{"compound": "LaCuZnGa2", "space_group": "I-4m2, #119", "system": "neutral antisite Cu on the Ga sublattice (Cu(Ga)), 25 atoms per supercell", "method": "HSEsol", "density of states within about 0.4 eV of the Fermi level [states/eV per atom]": 0.394}
{"compound": "ordered In0.5Al0.5N", "space_group": "R3m, #160", "method": "DFT-PBEsol", "theoretical widest gap near the Fermi level [eV]": 0.545, "theoretical gap between filled and empty levels [eV]": 0.545, "measured": "In0.5Al0.5N (alloy, wurtzite, P63mc): optical gap 2.56 eV (film, sputtered on sapphire, degenerate n-type 10^20-10^21 cm-3, Burstein-Moss shifted)"}
{"compound": "YGe2TaO8", "space_group": "I-4, #82", "system": "neutral Ge monovacancy (V(Ge)) (site 2 of 2), 24 atoms per supercell", "method": "vdW-DF-cx", "theoretical gap between filled and empty levels [eV]": 0.000}
{"compound": "MgHf2Ni2", "space_group": "P4/mbm", "system": "(100) surface, 10.8 Å film", "method": "DFT-PBEsol", "surface energy [J/m²]": 2.11}
{"compound": "ordered Sr2Zn0.5Cd0.5Ge2OS6", "space_group": "P-4, #81", "method": "DFT-PBEsol", "electron effective mass [electron masses]": 0.26}
{"compound": "SnTe3", "space_group": "P4/mmm", "method": "DFT (LDA)", "remark": "doubtful", "mean Fermi velocity [10⁵ m/s]": 10.23}
{"compound": "BaCa3Pd8", "space_group": "P3m1", "system": "Y substituting for Ca (next to 4 Ca and 12 Pd), 1 in 9", "method": "PET-OMAD-S (machine-learned potential)", "substitution energy [eV]": -0.55}
{"compound": "CrPd4Au4(110) slab", "space_group": "I4/mmm, #139", "system": "11.9 Å thick film", "method": "DFT (r2SCAN)", "remark": "not the ground state", "theoretical band gap [eV]": 0.00}